{"formula": "NiAl(110) (clean surface)", "case": "surface Al atom (bonded to 6 Ni and 4 Al, and to Zn of the adsorbate; level with the adsorbate-free surface's top heavy atom; one of 2 alike) beside intact adsorbed ZnMe2, coverage 1.08 per nm²", "xc": "r2SCAN ΔSCF on r2SCAN+rVV10 geometries", "remark": "its lab check passed, but had no case like this; at best metastable, as a reacted form is lower", "core-level Al 2p3/2 binding-energy shift (relative to the substrate's own line) [eV]": -0.03, "initial-state part of the Al 2p3/2 shift (relative to the substrate's own line) [eV]": 0.21, "final-state (screening) part of the Al 2p3/2 shift (relative to the substrate's own line) [eV]": -0.24}